DFT results

trigonal In2AlPAs2 (P3m1, No. 156) by DFT-r2SCAN (remark: without LO-TO splitting) => top optical phonon 364 cm⁻¹
PbC2O4 (C2/c) by rVV10 (remark: without LO-TO splitting) => top optical phonon 1524 cm⁻¹
D022 TaPd3 (I4/mmm, No. 139), -1.5% biaxial strain in the (001) plane by EAM (force field) (remark: doubtful: it relaxed to a cell whose proportions differ from the given one's by over 8%; without LO-TO splitting) => top optical phonon 202 cm⁻¹
orthorhombic TaNb5As2P4 (Imm2, No. 44) by DFT-r2SCAN (remark: without LO-TO splitting) => top optical phonon 388 cm⁻¹
monoclinic Zr2CoNi (P21/m, No. 11), +1% biaxial strain in the (001) plane by DFT-PBEsol (remark: without LO-TO splitting) => top optical phonon 219 cm⁻¹
trigonal Ga3AlN2As2 (P3m1, No. 156) by PET-OMat-S (machine-learned potential) (remark: without LO-TO splitting) => top optical phonon 535 cm⁻¹
orthorhombic cobalt monoboride (Cmcm, No. 63) by DFT-HSE06 (remark: without LO-TO splitting) => top optical phonon 727 cm⁻¹
HfV3Ga2C2 (P3m1) by PET-OMat-S (machine-learned potential) (remark: without LO-TO splitting) => top optical phonon 653 cm⁻¹
tetragonal Cs2SnCl3I (I4mm, No. 107) by DFT-r2SCAN (remark: without LO-TO splitting) => top optical phonon 182 cm⁻¹
trigonal germanium disulphide (P3121, No. 152), +1.5% biaxial strain in the (0001) plane by HISS (remark: without LO-TO splitting) => top optical phonon 440 cm⁻¹
tetragonal Ba2AgCuTe2F2 (P-4m2, No. 115), at 3 GPa by DFT-PBEsol (remark: without LO-TO splitting) => top optical phonon 256 cm⁻¹
tetragonal TiCd2Sn (P4/mmm, No. 123) by DFT (LDA) (remark: without LO-TO splitting) => top optical phonon 229 cm⁻¹